## GaO7SbY2 (Imma)
DFT (r2SCAN) results
n-type DOS effective mass: 0.39 mₑ
N_C (300 K): 6.2e+18 cm⁻³
energy offset of the second conduction band from the first: 1.32 eV
hole effective mass: 1.6 mₑ
hole DOS mass m_dh: 2.1 mₑ
effective valence band density of states (300 K): 7.6e+19 cm⁻³

## K3Tm3NpS8 (R-3m)
r²SCAN+rVV10 results
heat of formation: -2.13 eV per atom

## CoSi2Y2 (C2/m)
DFT (r2SCAN) results
V/N: 18.9 Å³ per atom

## BaSn2 (I41/amd), 119Sn Mössbauer spectrum
DFT (r2SCAN) results
Sn IS vs. CaSnO3 or SnO2: 2.19 mm/s
Sn quadrupole splitting: 1.42 mm/s
EFG tensor eigenvalue V_zz for Sn: -15.8 ×10²¹ V/m²
tin electric field gradient (EFG) asymmetry parameter: 0.72

## Cr2Mo5V5 (C2/m)
DFT (r2SCAN) results
V/N: 13.9 Å³ per atom

## LiMg3O11P3 (Pnma)
hybrid DFT (HSE06) results
theoretical smallest direct band-gap energy E_g,dir: 7.47 eV
theoretical band gap in the presence of spin-orbit coupling: 7.47 eV

## Y3Pd4P4 (Immm)
DFT (r2SCAN) results
first-neighbor distance r(Pd–P): 2.44 Å
first-neighbor distance r(Y–P): 2.88 Å

## Nb2SnTi (P4/mmm)
DFT (r2SCAN) results
N(E_F): 0.68 per eV per atom

## Cl6H12N4PtSn (Cmce)
r²SCAN+rVV10 shifted to the HSE06 gap results
n(0): 1.74
high-frequency relative permittivity: 3.04
refractive index at a wavelength of 589 nm: 1.77
long-wavelength birefringence: 0.013
double refraction for 589 nm light: 0.018
reciprocal dispersive power: 33

## NaCl-type AsYb
DFT (r2SCAN) results
N_5d(E_F) of Yb in states/(eV·Yb atom): 0.27
N_4f(E_F) of Yb in states/(eV·Yb atom): 3.56
N_4s(E_F) of As in states/(eV·As atom): 0.011
N_4p(E_F) of As in states/(eV·As atom): 0.66

## CuTe (C2/m)
hybrid DFT (HSE06) results
theoretical band gap E_g: 0.00 eV

## Cd2FeSbO6 (R3)
r²SCAN+U results
Sb 5p orbital occupancy per atom: 1.0
antimony 5p band centre (filled states only, valence band top at zero): -4.55 eV
O 2p orbital occupancy per atom: 5.2
oxygen 2p band centre (filled states only, valence band top at zero): -2.55 eV